compound & system & method & remark & Co 3d weight in the excess-electron MO of the fragmented anion [%] & Co 4s weight in the excess-electron MO of the fragmented anion [%] & root-mean-square (RMS) radius of the attached electron's orbital in the fragmented anion [Å] \\
\hline
gaseous Co(CO)2(NO)(NH3) & name: amminedicarbonyl(nitrosyl)cobalt & ωB97M-V//ωB97X-D3(BJ) & spin-contaminated & 87 & 11 & 1.0 \\